DFT results

[r²SCAN] Cs3V13O28F12 (I-43m), face: (1 1 0): share of the equilibrium shape on its main form of face = 89 %, flatness of the equilibrium shape = 1, elongation of the equilibrium shape = 1, formation energy of a 5 nm particle = -2.650 eV per atom, share of the equilibrium shape on {110} = 0.0 %
[r²SCAN] I5SnY (#12): computed band gap = 2.8 eV
[r2SCAN+rVV10] Cl4Cs2Ge (#62): formation energy = -1.8 eV per atom
[r²SCAN] La3SbSe3 (#161): bulk modulus = 60 GPa
[the RPA on formation and cohesion (on r2SCAN's orbitals)] dirhodium trisulfide (Rh2S3) (#60): formation energy by the RPA = -0.55 eV per atom, cohesive energy by the RPA = 4.45 eV per atom [measured: formation enthalpy -243 kJ/mol (orthorhombic, 298 K), cohesive energy 4.61 eV per atom]
[r²SCAN] Sr15Co2Sc2Ti6O35 (P1): volume = 13 Å³ per atom
[r²SCAN] Pd5Rh3TeZn6 (#25): net magnetic moment = 0.0 μB per atom
[r2SCANh] Ga7Al8SbAs16 (R3m): computed band gap = 0.2 eV
[r2SCAN+rVV10] β-yttrium sulfofluoride: net magnetic moment = 0.0 μB per atom
[r2SCAN+rVV10] BiIPt (#129): bulk modulus = 39 GPa
[r2SCAN with spin-orbit coupling] BiCa2Cs2Sb (#99): share of Rashba's pattern in the conduction edge's spins in r2SCAN = 0.00 %, valley splitting of the valence edge in r2SCAN = 0.000 meV
[r2SCAN+rVV10] N5Sc4Ta (#71), (010) surface: surface energy = 1.7 J/m²
[r²SCAN] Y3O4F (R-3m): net magnetic moment = 0.0 μB per atom
[r2SCAN+rVV10] KSrAuTe (P4/mmm): net magnetic moment = 0.0 μB per atom
[r²SCAN] Mg5InTe6 (R-3m): density = 5.13 g/cm³, energy above competing phases = 85 meV/atom, cohesive energy = 2.93 eV/atom, states at Fermi level = 0.19 per eV per atom
[r2SCAN+rVV10] Ba5Bi2Te2 (#166): computed band gap = 1.3 eV
[HSE06+D3] GeSi11C12 (Pm): net magnetic moment = 0.0 μB per atom
[r²SCAN] O4Ti3 (#139): shear modulus = 119 GPa, Young's modulus = 306 GPa
[a search for surface states (r2SCAN)] CuGa3P2Se2 (#115): computed reach of empty surface states into the gap = 0.00 eV, computed reach of filled surface states into the gap = 0.00 eV, computed part of the gap that surface states fill = 0.00 eV
[r2SCAN+rVV10] Li3Al3Sb2Te2Br2 (P-4m2): formation energy = -0.9 eV per atom
[r²SCAN] AgCd2GaSe2S2 (Cm), (010) surface: adsorption energy of whole CH4 in r2SCAN = -0.13 eV
[r²SCAN] Al2As16In12LiMgMn (#42), (010) surface: adsorption energy of whole H2O in r2SCAN = -1.04 eV
[r²SCAN] LiS6Ta3 (#182): formation energy = -1.3 eV per atom
[HSE] trigonal GST225: computed least direct gap = 0.60 eV [measured: optical gap 0.5 eV (hexagonal)]